Calculated properties

Cd2SSe in P3m1 was studied in r2SCAN, where its computed electronic band gap equals 1.10 eV. Hf2TiSiO8 in I-4m2 (under biaxial strain of -1% in the (001) plane) was studied in PBE, where its computed electronic band gap equals 3.86 eV. Ga4PBi2Sb in I-42m (under 0.5 GPa pressure) was studied in PBE, where its computed electronic band gap equals 0.00 eV. Within r²SCAN0, wurtzite copper iodide is found to have a computed electronic band gap of 3.61 eV. Experimentally, CuI (F-43m) has a band gap of 3.0 eV (approximate). Within PBE, GeSiC in P3m1 is found to have a computed electronic band gap of 0.00 eV. Within PBEsol, SnC3O8 in Cmmm is found to have a computed electronic band gap of 0.00 eV. SnPtS2Se2 in P3m1 was studied in LAK, where its computed electronic band gap equals 0.56 eV. Within PBEsol, MnCuB8 in C2/m (at 1.5 GPa) is found to have a computed electronic band gap of 0.00 eV. Within PBEsol, K3BiO3 in P2_13 (-2.25% (111) biaxial strain, out-of-plane dimension fixed) is found to have a computed electronic band gap of 3.34 eV. Pb2SnTiO6 in R3m (+1.6% uniaxial strain along [0001], other dimensions held) was studied in LDA, where its computed electronic band gap equals 2.41 eV. Within PW91, KInBrI in R3m (under 1.5 GPa pressure) is found to have a computed electronic band gap of 2.53 eV. Within rSCAN, an ultrathin sheet of PtS2 (platinum(IV) sulfide) is found to have a computed electronic band gap of 2.01 eV. Within PBEsol0, Sc2Ge2Te5 in P-3m1 (+0.5% [1-100] uniaxial strain) is found to have a computed electronic band gap of 1.67 eV. Fe2CoPdNi4 in C2/m (+1.5% uniaxial deformation along [010], cell otherwise fixed) was studied in PBE, where its computed electronic band gap equals 0.00 eV. Li2P3 in C2/m (under 1.5 GPa pressure) was studied in LDA, where its computed electronic band gap equals 0.72 eV. GeHfO3 in Amm2 was studied in GW (G₀W₀@PBE), where its computed electronic band gap equals 3.55 eV.